Formula & Space group & Case & Functional & Computed largest energy gap near the Fermi level [eV] & Computed occupied-unoccupied gap [eV] \\
\hline
Cd$_3$MgSeTe$_3$ & R3m, No. 160 & neutral vacant Te site (Va$_{Te}$) (site 3 of 3), 32-site supercell & LAK & 0.999 & 0.999 \\